DFT results

Compound	Symmetry	Case	Functional	Remark	Binding energy of one added B atom [eV]
monoclinic Y₃Zn₇Ga₄	C2/m, No. 12	B interstitial	r2SCAN	with the framework broken	-1.28